Relaxed structures from a DFT study of interstitial B near the interface of Si4O5N2 on Si(001)

They can include metastable forms and reference structures, such as a clean host or a free molecule. Learned potentials proposed many of the starting structures, and made any amorphous part.

A periodic cell (BH12N44O108Si308, charge -1), relaxed in HSE06:
473
Lattice="11.5491 11.5491 0 -11.5491 11.5491 0 -0.5436 -0.5228 28.8671" pbc="T T T"
O -0.573 7.217 0.082
O -0.636 18.816 0.17
O -11.155 11.346 0.348
O 0.386 11.344 0.348
O 3.289 11.303 0.36
O -8.25 11.374 0.391
Si -2.319 15.361 0.54
Si -2.188 3.815 0.551
N 3.641 3.82 0.614
Si 4.653 7.171 0.608
Si 4.931 11.204 0.636
Si -1.252 11.415 0.554
Si 10.301 11.402 0.552
O 5.165 17.576 0.638
Si -6.972 7.53 0.7
Si -6.604 11.294 0.659
Si 2.196 15.102 0.683
Si 5.185 14.832 0.847
Si 2.015 3.602 1.003
Si -1.99 7.415 0.954
Si -6.274 15.025 1.023
Si -2.084 18.976 1.005
Si 2.373 7.535 1.121
Si 2.278 19.115 1.069
Si -9.712 11.349 1.174
Si 1.84 11.322 1.162
O 5.783 8.025 1.598
Si -1.989 13.339 1.843
Si 9.575 13.327 1.848
O -5.987 8.095 1.863
Si -1.967 9.54 1.967
Si 9.549 9.553 1.989
Si 5.481 12.983 2.126
Si -6.011 13.068 2.15
Si 5.47 16.774 2.073
Si -5.998 17.026 2.116
Si 1.8 17.055 2.068
Si -2.15 5.508 2.216
Si 1.689 5.585 2.224
Si 5.561 9.532 2.178
Si -2.193 17.041 2.225
Si -6.012 9.682 2.321
Si 1.849 13.36 2.255
Si 1.818 9.385 2.408
Si -9.774 13.307 2.387
Si 1.822 20.959 2.413
Si -3.942 13.265 3.315
Si 7.575 13.261 3.267
Si -4.14 5.596 3.416
Si -3.914 9.633 3.396
Si 7.59 9.625 3.388
Si -0.186 13.408 3.429
Si -0.164 17.087 3.432
Si -0.249 1.823 3.515
Si 3.67 5.52 3.543
Si -0.204 9.444 3.544
Si 3.652 17.093 3.54
Si -4.124 17.177 3.509
Si -0.213 20.988 3.539
Si -0.223 5.592 3.559
Si 3.713 13.242 3.643
Si 3.738 9.476 3.692
Si -7.824 13.282 3.66
Si -7.854 9.556 3.77
Si -4.045 7.599 4.717
Si 7.503 15.19 4.74
Si 7.531 7.625 4.762
Si -0.18 11.442 4.795
Si 11.339 11.411 4.842
Si -3.94 11.462 4.838
Si 7.578 11.461 4.813
Si -4.036 15.201 4.777
Si -0.197 19.027 4.826
Si -0.195 3.695 4.926
Si -0.229 7.527 4.896
Si 3.703 7.468 4.895
Si -0.17 15.245 4.879
Si 3.707 15.207 4.931
Si 3.701 19.05 4.899
Si 3.679 11.375 5.013
Si -7.848 15.228 4.964
Si -7.885 11.447 5.068
Si -2.156 3.686 6.205
Si -5.903 7.546 6.197
Si -2.169 7.546 6.192
Si 1.74 7.522 6.21
Si 5.645 7.549 6.206
Si -5.872 11.411 6.237
Si -2.056 11.434 6.216
Si 1.7 11.405 6.229
Si 5.664 11.41 6.223
Si 9.451 11.415 6.223
Si -5.896 15.211 6.245
Si -2.125 15.237 6.194
Si 1.752 15.219 6.245
Si 5.651 15.212 6.224
Si -2.124 19.085 6.179
Si 1.734 19.069 6.197
Si 1.743 3.668 6.27
Si -9.871 11.429 6.264
Si -2.112 9.486 7.549
Si 1.716 9.467 7.543
Si 1.714 21.016 7.541
Si 1.719 1.766 7.635
Si -5.898 5.617 7.562
Si -2.14 5.624 7.568
Si 1.744 5.619 7.599
Si -5.924 9.472 7.566
Si 5.623 9.474 7.566
Si 9.446 9.47 7.551
Si -5.913 13.303 7.609
Si -2.086 13.331 7.592
Si 1.738 13.302 7.599
Si 5.63 13.302 7.593
Si 9.44 13.322 7.594
Si -5.896 17.17 7.572
Si -2.122 17.17 7.562
Si 1.749 17.165 7.587
Si -0.197 5.627 8.94
Si 3.701 5.63 8.928
Si -7.897 9.49 8.875
Si -4.016 9.494 8.936
Si -0.183 9.481 8.913
Si 3.652 9.495 8.877
Si 7.535 9.479 8.932
Si -7.866 13.293 8.928
Si 3.684 13.293 8.918
Si -0.187 17.175 8.936
Si 3.701 17.176 8.921
Si -0.181 21.038 8.918
Si -0.192 1.768 8.972
Si -4.022 5.626 8.968
Si -4.007 13.3 8.958
Si -0.167 13.311 8.957
Si 7.527 13.294 8.959
Si -4.011 17.175 8.964
Si -0.174 -0.164 10.328
Si -4.031 3.673 10.282
Si -0.176 3.69 10.299
Si -7.888 7.593 10.257
Si -4.019 7.581 10.292
Si -0.171 7.585 10.28
Si 3.661 7.597 10.26
Si 7.531 7.575 10.296
Si -7.89 11.376 10.289
Si -4.027 11.391 10.339
Si -0.167 11.382 10.319
Si 3.662 11.378 10.287
Si 7.521 11.38 10.336
Si -7.862 15.221 10.264
Si -4.022 15.226 10.282
Si -0.163 15.233 10.29
Si 3.687 15.217 10.258
Si -0.169 19.135 10.276
Si -2.113 3.641 11.616
Si 1.773 3.658 11.635
Si -2.085 7.61 11.63
Si -5.969 7.662 11.611
Si 5.58 7.661 11.615
Si -5.948 15.231 11.627
Si -2.102 15.189 11.611
Si 1.776 15.202 11.632
Si 5.596 15.227 11.628
Si -2.082 19.158 11.632
Si 1.75 7.561 11.658
Si -9.784 11.381 11.692
Si -5.988 11.392 11.668
Si -2.087 11.395 11.686
Si 1.769 11.377 11.69
Si 5.563 11.384 11.669
Si 9.455 11.391 11.691
Si 1.748 19.11 11.655
Si -2.066 5.614 12.832
Si -6.012 5.692 12.835
Si 5.537 5.692 12.838
Si -2.06 17.16 12.832
Si 1.759 5.588 12.96
Si -5.986 13.312 13.017
Si 5.562 13.304 13.016
Si 1.759 17.134 12.951
Si -2.107 1.762 13.055
Si 1.747 1.76 13.059
Si -9.752 9.464 13.079
Si -5.937 9.527 13.109
Si -2.099 9.497 13.075
Si 1.805 9.463 13.083
Si 5.616 9.523 13.118
Si 9.447 9.493 13.082
Si -2.099 13.313 13.052
Si 1.75 13.303 13.058
Si -4.034 5.775 14.021
Si -4.031 17.328 14.02
Si -0.213 5.445 14.239
Si -0.207 16.988 14.237
Si 3.7 5.672 14.301
Si 3.695 17.219 14.291
Si -0.185 1.718 14.434
Si -0.151 9.426 14.397
Si -4.064 13.282 14.37
Si -0.179 13.26 14.436
Si 7.478 13.271 14.376
Si -7.876 13.37 14.432
Si 3.674 13.362 14.433
Si -0.154 20.974 14.403
Si -7.842 9.462 14.516
Si 3.714 9.461 14.529
Si -3.995 9.635 14.503
Si 7.556 9.627 14.52
Si -4.23 3.861 15.264
Si -4.219 15.419 15.268
Si -0.127 7.368 15.519
Si -0.124 18.91 15.518
Si -4.025 7.551 15.558
Si -4.017 19.089 15.574
Si 3.606 3.814 15.741
Si 3.605 15.361 15.733
Si -0.273 3.626 15.823
Si -7.818 7.47 15.844
Si -11.742 11.329 15.805
Si -0.184 11.32 15.808
Si -7.822 11.453 15.802
Si 3.733 11.454 15.815
Si -0.261 15.168 15.822
Si 3.746 7.469 15.862
Si -3.927 11.547 16.043
Si 7.615 11.542 16.061
Si -2.497 3.868 16.726
Si -2.479 15.414 16.728
Si -2.076 7.093 16.75
Si -5.926 16 16.781
Si 5.617 16.001 16.776
Si -2.063 18.619 16.759
Si -5.778 6.805 16.91
Si 5.791 6.798 16.943
Si 1.693 6.885 16.905
Si 1.692 18.422 16.907
Si 1.693 4.382 17.048
Si 1.747 11.75 17.016
Si -9.808 11.753 17.005
H 1.726 13.249 17
H -9.822 13.253 16.995
Si 1.703 15.921 17.054
Si -5.975 11.525 17.287
Si 5.571 11.52 17.317
N -2.293 5.442 17.378
N -2.255 16.972 17.412
Si -1.873 11.522 17.47
Si 9.674 11.527 17.479
O -3.251 14.299 17.734
O -3.26 2.77 17.759
O 1.397 7.867 18.195
O -6.182 10.136 18.194
O 5.35 10.125 18.213
O 1.394 19.389 18.207
O -5.497 15.51 18.324
O 6.03 15.509 18.321
N -1.818 7.641 18.394
O -2.096 10.241 18.44
O 9.48 10.232 18.434
N -5.912 12.918 18.386
N 5.643 12.905 18.429
N -1.788 19.184 18.389
O 1.965 3.721 18.532
O -5.294 7.017 18.465
O 6.304 6.973 18.497
O -1.309 12.671 18.532
O 1.988 15.264 18.54
O -1.331 1.118 18.56
Si -4.647 14.15 18.571
Si 6.893 14.161 18.596
Si -1.902 6.013 18.918
Si -1.845 17.565 18.943
Si -9.712 11.514 19.337
O -0.465 5.442 19.405
Si -2.182 8.948 19.405
Si 1.844 11.513 19.352
Si -2.16 20.488 19.396
O -8.123 8.689 19.535
Si -7.122 9.969 19.529
O -0.411 17.015 19.458
O 3.412 8.682 19.579
Si 4.425 9.953 19.561
N -7.995 11.47 19.574
N 3.557 11.458 19.617
Si 1.802 8.389 19.663
Si -7.021 12.899 19.747
Si 1.824 19.933 19.659
Si 4.539 12.88 19.796
N 1.034 1.497 19.938
Si -4.454 7.087 19.851
N 1.044 13.051 19.942
Si -4.399 18.626 19.881
Si 1.898 3.056 20.012
N -3.767 8.678 20.007
N 7.803 8.684 19.996
N -10.353 9.997 20.019
N 1.18 10.004 20.026
Si -0.682 12.88 20.035
Si 1.927 14.6 20.022
Si -0.686 1.313 20.058
N -3.139 5.918 20.075
O -4.129 13.853 20.063
O 7.399 13.889 20.1
N -3.047 17.497 20.132
N -8.084 14.089 20.543
O 1.319 7.112 20.63
N 3.482 14.079 20.575
O -1.183 9.045 20.73
O 1.379 18.666 20.656
O -1.16 20.561 20.72
Si 0.388 5.727 20.761
O -6.148 9.738 20.795
O 5.424 9.722 20.809
O -3.989 11.252 20.831
O 7.559 11.273 20.786
Si 0.46 17.274 20.806
O 1.27 4.318 20.936
H -5.466 6.871 20.888
H 6.156 6.851 20.931
O 10.628 11.522 20.918
O -0.941 11.55 20.9
O -1.398 14.047 20.911
O -1.387 2.469 20.957
O 1.335 15.864 20.956
Si -4.549 9.753 21.069
Si 7.029 9.767 21.056
Si -0.101 10.202 21.161
Si -4.504 12.749 21.207
Si 7.051 12.755 21.227
Si -0.085 21.717 21.157
N -6.185 12.731 21.282
N 5.371 12.724 21.34
Si -2.611 5.653 21.68
Si -2.507 17.232 21.74
N -0.895 5.961 21.92
H -8.654 12.066 22.031
Si -7.671 13.152 22.026
N -0.768 17.459 22.027
H 2.911 12.072 22.087
Si 3.885 13.165 22.079
O -2.928 4.157 22.197
O -2.883 15.737 22.226
Si -2.296 2.678 22.308
Si -2.299 14.237 22.272
O -3.582 13.248 22.434
O -3.545 6.687 22.511
O 7.99 13.211 22.459
O -4.275 9.266 22.598
O 7.364 9.312 22.584
O -10.989 10.291 22.645
O 0.555 10.384 22.641
O -3.418 18.289 22.56
Si -4.372 7.815 23.311
Si 7.263 7.869 23.319
O -5.958 7.439 23.383
O 5.674 7.515 23.35
H 1.127 4.908 23.509
O -1.422 2.487 23.649
Si -0.699 6.314 23.591
O -7.549 13.529 23.6
O 3.965 13.589 23.65
O -1.412 13.983 23.588
H 1.315 16.34 23.73
Si -0.552 17.752 23.718
O -0.884 7.886 23.967
N 0.761 5.646 24.093
Si -10.541 10.851 24.125
Si 1.007 10.889 24.144
O -0.734 19.331 24.079
H -4.504 4.393 24.32
O 3.261 8.13 24.305
O -9.034 11.443 24.297
H -4.375 15.966 24.303
N 0.882 17.035 24.321
O -1.95 5.614 24.362
O -8.334 8.079 24.384
O 2.497 11.512 24.363
O 0.03 0.516 24.524
O -1.859 17.129 24.453
O 0.021 12.078 24.607
Si -6.852 7.509 24.73
Si 4.737 7.556 24.671
N -3.757 7.754 24.908
Si -7.947 12.52 24.852
Si 3.586 12.589 24.923
N -3.689 19.355 24.923
Si -1.031 1.64 24.973
Si -1.075 13.201 24.96
N 0.885 9.47 25.087
N -4.374 16.585 25.098
N 0.883 21.038 25.147
N -4.446 4.95 25.158
Si -3.183 6.1 25.287
O 4.677 6.063 25.315
Si -0.652 8.772 25.313
Si -3.119 17.701 25.296
O -6.934 6.025 25.411
O -6.654 11.723 25.402
O 4.898 11.798 25.436
Si -0.64 20.314 25.373
Si 2.211 8.485 25.515
O -1.762 9.917 25.527
O 9.793 9.917 25.496
O 2.478 4.409 25.556
Si -9.363 8.492 25.586
O -2.346 12.465 25.642
Si 1.337 5.549 25.702
O 9.241 12.462 25.654
N -6.183 8.615 25.864
N 5.378 8.615 25.855
O -8.491 13.47 26.036
O -0.524 14.3 25.997
Si 1.344 17.09 25.987
O -0.392 2.64 26.061
O 1.828 7.031 26.109
Si -4.5 8.832 26.052
Si 7.05 8.841 26.063
N -4.29 10.556 26.075
N 7.268 10.559 26.069
O 3.049 13.515 26.135
Si -5.747 16.717 26.09
Si -5.796 5.138 26.189
Si -2.664 11.023 26.308
Si 8.897 11.017 26.299
O 1.802 18.616 26.256
O 2.477 16.016 26.41
Si 3.404 3.453 26.511
N -6.366 15.183 26.503
O -0.615 7.829 26.615
O 2.952 9.326 26.66
O -8.606 9.361 26.703
Si -5.666 11.445 26.678
Si 5.889 11.43 26.689
O -0.646 19.452 26.733
N 5.111 15.223 26.823
N 0.09 5.182 26.882
N -2.635 6.131 26.89
N -2.673 17.732 26.932
Si 3.414 14.841 27.029
N -0.012 16.785 27.011
Si 4.428 9.004 27.237
Si -7.112 9.082 27.219
Si -1.019 6.435 27.344
O -5.218 12.839 27.35
O 6.423 12.816 27.344
Si -0.282 3.568 27.379
O -5.201 6.01 27.433
Si -0.428 15.149 27.365
O -5.244 17.506 27.446
Si -1.089 18.055 27.435
O -4.055 8.354 27.542
O 7.432 8.356 27.569
Si -3.853 6.771 27.923
N -6.475 10.517 27.919
N 5.068 10.484 27.899
O -2.348 11.039 27.898
O 9.216 11.009 27.891
Si -5.615 14.341 27.871
Si 6.081 14.288 27.96
Si -3.925 18.324 27.952
O -1.611 3.576 28.284
B 3.232 4.158 28.315
O 3.571 5.451 28.31
O 4.307 7.811 28.27
O -7.187 7.863 28.253
O 0.671 14.4 28.269
O -1.743 15.117 28.272
O 0.808 2.914 28.37
O -4.079 3.377 28.491
O -4.211 14.915 28.489
H 1.292 7.183 28.624
H 1.217 18.822 28.578
N 3.183 14.539 28.74
